Computed values

Compound & Case & Functional & Remark & Initial-state In 1s core-level shift (CLS) from the mean In binding energy in the defect-free film [eV] & Initial-state chemical shift of the In 1s XPS binding energy from the same atom's defect-free value [eV] \\
\hline
amorphous InGaZnO₄ quenched at 3 K/ps & In atom (bonded to 6 O; 3.14 Å from the defect) at interstitial H (charge -1; as a hydroxyl; nearest metals Ga at 2.4 Å, Ga at 2.4 Å, In at 2.6 Å, In at 2.7 Å and In at 2.9 Å) & r2SCAN & not checked against measurements; a learned potential made the glass; metals trap two of the electrons, and in HSE06 such forms are almost never as stable as charge +1; without the cell's charged background, about 0.2 eV higher per unit of positive charge; with the core hole its sign may differ & -0.53 & -0.28 \\